Computed values

| Formula | Theory | Remark | Electron Schottky barrier [eV] | Hole Schottky barrier [eV] |
|---|---|---|---|---|
| MgAg(110) contact on CdF2(110), coincidence cell 2 | r2SCAN+rVV10 with HSE06 band edges | this method failed a lab check: a barrier's change between two metals on one substrate | -0.114 | 5.34 |
| YH2(111) contact on hexagonal BN(0001) | r2SCAN+rVV10 with HSE06 band edges | this method failed a lab check: a barrier's change between two metals on one substrate | 1.31 | 4.21 |
| Sc3Si5/GaP(100) | r2SCAN with HSE06 band edges | this method failed a lab check: a barrier's change between two contacts on one III–V crystal; this method failed a lab check: a barrier's change between two nitrides or other such compounds on Si or Ge | 0.946 | 1.29 |
| Fm-3m Pt(100) on I4/mmm Sr3Ti2O7(001), fit 2 | r2SCAN+rVV10 with HSE06 band edges | this method failed a lab check: a barrier's change between two metals on one substrate | 1.03 | 2.42 |
| ThRh3(110) contact on BaO(100), coincidence cell 2 | r2SCAN+rVV10 with HSE06 band edges | this method failed a lab check: a barrier's change between two metals on one substrate | 0.852 | 2.37 |
| ZrTe3(101) contact on monoclinic HfO2(111), coincidence cell 2 | r2SCAN+rVV10 with HSE06 band edges | this method failed a lab check: a barrier's change between two metals on one substrate | 2.11 | 3.56 |
| Y3Si5/Si(100) | r2SCAN with HSE06 band edges | - | 0.289 | 0.830 |
| Au(100) contact on Cu2ZnSiTe4(001) | r2SCAN+rVV10 with HSE06 band edges | this method failed a lab check: a barrier's change between two metals on one substrate | 0.523 | 0.355 |
| Ir/CdSe(0001) | r2SCAN with HSE06 band edges | this method failed a lab check: a barrier's change between two contacts on one III–V crystal; this method failed a lab check: a barrier's change between two nitrides or other such compounds on Si or Ge | 0.111 | 1.30 |
| Rh2P(100) contact on MgO(100) | r2SCAN+rVV10 with HSE06 band edges | this method failed a lab check: a barrier's change between two metals on one substrate | 3.11 | 3.58 |
| 1L GeSe on a HfTe2 electrode | r2SCAN+rVV10 with HSE06 band edges | this method failed a lab check: a barrier's change between two contacts, against spectra | 1.58 | 0.294 |
| Ag2F(01-11) contact on NaCl(100) | r2SCAN+rVV10 with HSE06 band edges | this method failed a lab check: a barrier's change between two metals on one substrate | 3.17 | 3.51 |
| Ti2Se(110) contact on LiBr(110) | r2SCAN+rVV10 with HSE06 band edges | this method failed a lab check: a barrier's change between two metals on one substrate | 1.65 | 4.48 |
| ZrSiS(001) contact on AlGaN2(010) [wurtzite (10-10)] | r2SCAN+rVV10 with HSE06 band edges | this method failed a lab check: a barrier's change between two metals on one substrate | 1.91 | 2.47 |
| Au(100) contact on KZnF3(100) | r2SCAN+rVV10 with HSE06 band edges | this method failed a lab check: a barrier's change between two metals on one substrate | 3.17 | 3.21 |
| Ta2C(01-11) contact on MgGeAs2(100) | r2SCAN+rVV10 with HSE06 band edges | this method failed a lab check: a barrier's change between two metals on one substrate | 1.07 | 0.448 |